{"formula": "Cs6Ta5ReOCl4F30", "sg": "P1", "xc": "r²SCAN+rVV10", "shear modulus [GPa]": 7, "Young's modulus [GPa]": 18}
{"formula": "LuAP", "sg": "P63/mmc, hexagonal", "xc": "r²SCAN", "formation energy [eV per atom]": -3.53}
{"formula": "Ta-V-Re compound TaVRe2", "sg": "Fm-3m, cubic", "xc": "r²SCAN", "width of the hyperbolic range of photon energy [eV]": 0.00, "chroma C*": 1, "lightness L*": 78, "redness a*": 1, "yellowness b*": 0.0, "least plasma energy over polarisations [eV]": 3.79}
{"formula": "HgMo3Te2Se4", "sg": "P-6m2, hexagonal", "xc": "r²SCAN+rVV10", "volume [Å³ per atom]": 23.0}
{"formula": "thallium cadmium niobium oxide (Tl4CdNb2O8)", "sg": "P-4, tetragonal", "xc": "r²SCAN with independent particles and HSE06's gap, at long wavelengths", "long-wave birefringence by independent particles": 0.109, "long-wave refractive index by independent particles": 1.94}
{"formula": "InSiPS", "sg": "Pmn21, orthorhombic", "xc": "HSE06", "complexity factor of the electrons in HSE06": 2.2, "electron mass in HSE06, in the lightest direction [mₑ]": 0.27, "electron mass in HSE06, in the heaviest direction [mₑ]": 1.28, "least vertical distance from the electrons' band to the next, near its edge, in HSE06 [eV]": 0.22, "assured complexity factor of the electrons in HSE06": 2.2, "assured density-of-states mass of the electrons in HSE06 [mₑ]": 0.71}
{"formula": "copper titanium niobium oxide (CuTiNbO5)", "sg": "P21, monoclinic", "xc": "HSE06", "calculated band gap [eV]": 2.52}
{"formula": "vanadium disulfide", "sg": "I-4m2, tetragonal", "xc": "r²SCAN", "bulk modulus [GPa]": 49}